First-principles data

Within DFT (r2SCAN), Ti6Si2B (P-62m) is found to have a CIELAB lightness of 74, a CIELAB a* of 12, a CIELAB yellow-blue coordinate b* of 4 and a C* value in CIELAB color space of 13. Within DFT (r2SCAN), YNi2Al3 (P6/mmm) is found to have a plasma frequency of 3.90 eV, a root mean square (RMS) electron velocity on the Fermi surface of 4.91 ×10⁵ m/s, a ρλ of 17.9 ×10⁻¹⁶ Ω m², a minimum plasma energy ħω_p of 3.49 eV, a largest principal value of ω<sub>p</sub> of 4.62 eV and a ρ × λ (best axis) of 14.1 ×10⁻¹⁶ Ω m². C14H10AgN5O3S2 (P2/c, monoclinic) was studied in r2SCAN+rVV10, where its number of 2p electrons per nitrogen atom in filled states equals 2.9, its N 2p-band center vs. VBM (occupied states) equals -6.06 eV, its number of 1s electrons per hydrogen atom in filled states equals 0.7, its H 1s-band center vs. VBM (occupied states) equals -7.20 eV, its number of 3p electrons per sulfur atom in filled states equals 3.8 and its S 3p-band center vs. VBM (occupied states) equals -4.24 eV. FrSeF<sub>6</sub> (R-3m) was studied in DFT (r2SCAN), where its unsigned on-site spin magnetic moment (Se, w/ SOC) equals 0.16 Bohr magnetons. Within DFT (r2SCAN), VWAs<sub>4</sub> (Cm) is found to have an elastic constant C<sub>44</sub> of 115 GPa, an elastic constant C<sub>55</sub> of 101 GPa, an elastic constant C<sub>66</sub> of 92.4 GPa, an elastic constant C<sub>15</sub> of 4.0 GPa, an elastic constant C<sub>25</sub> of 6.0 GPa and an elastic constant C<sub>35</sub> of 4.2 GPa. Within DFT (r2SCAN), K<sub>2</sub>Ga<sub>2</sub>As<sub>2</sub>O (C2/m) is found to have an electron effective mass along b of 0.12 m0, an electron mass 11° off the a-axis of 0.86 m0 and an electron effective mass at 11° from c* of 1.0 m0. Within DFT (r2SCAN), Sc<sub>2</sub>PdGa<sub>2</sub> (P4/mbm) is found to have a Bader volume averaged over Sc sites of 11.8 Å³, a Bader volume averaged over Pd sites of 24.8 Å³ and a Bader volume averaged over Ga sites of 20.9 Å³. ZrTiGa2 (P4/mmm) was studied in DFT (r2SCAN), where its number of 4d electrons per zirconium atom in filled states equals 3.3, its Zr 4d-band center vs. E<sub>F</sub> (occupied states) equals -2.11 eV, its number of 3d electrons per titanium atom in filled states equals 2.8, its Ti 3d-band center vs. E<sub>F</sub> (occupied states) equals -1.54 eV, its number of 4s electrons per gallium atom in filled states equals 1.1 and its Ga 4s-band center vs. E<sub>F</sub> (occupied states) equals -6.88 eV. Y<sub>2</sub>GaSi (Amm2) was studied in DFT (r2SCAN), where its elastic constant C<sub>11</sub> equals 173 GPa, its elastic constant C<sub>12</sub> equals 51.3 GPa, its elastic constant C<sub>13</sub> equals 28.9 GPa, its elastic constant C<sub>22</sub> equals 142 GPa, its elastic constant C<sub>23</sub> equals 45.8 GPa and its elastic constant C<sub>33</sub> equals 176 GPa. Within DFT (r2SCAN), Na<sub>2</sub>Ba<sub>4</sub>W<sub>2</sub>O<sub>11</sub> (Amm2) is found to have an electron effective mass m* of 2.30 m0. Hg<sub>4</sub>GeS<sub>6</sub> (Cc) was studied in r2SCAN+rVV10, where its volume equals 23.6 Å³ per atom. Within DFT (r2SCAN), BaLa2RuO7 (P21/c) is found to have a volume of 14.4 Å³ per atom. Within r2SCAN+rVV10, Eu<sub>5</sub>Bi<sub>3</sub> (P6<sub>3</sub>/mcm) is found to have a plasma frequency of 0.52 eV, a root mean square (RMS) electron velocity on the Fermi surface of 1.21 ×10⁵ m/s, a ρλ of 246 ×10⁻¹⁶ Ω m², a minimum plasma energy ħω_p of 0.43 eV, a largest principal value of ω<sub>p</sub> of 0.67 eV and a ρ × λ (best axis) of 160 ×10⁻¹⁶ Ω m². Within DFT (r2SCAN), AgCuCdSiSe4 (I-4) is found to have an elastic constant C<sub>16</sub> of -0.7 GPa. Mn<sub>5</sub>Fe(PO<sub>4</sub>)<sub>6</sub> (P1) was studied in hybrid DFT (HSE06), where its theoretical minimum direct band gap equals 2.05 eV. La<sub>2</sub>Rh<sub>4</sub>InSb<sub>3</sub> (P-4m2) was studied in DFT (r2SCAN), where its shear elastic modulus equals 36.3 GPa, its Young's modulus E equals 99.1 GPa, its Poisson's ratio ν equals 0.36, its density equals 8.95 g/cm^3, its bulk modulus B equals 120 GPa and its universal anisotropy index (5G_V/G<sub>R</sub> + K<sub>V</sub>/K<sub>R</sub> − 6) equals 0.30.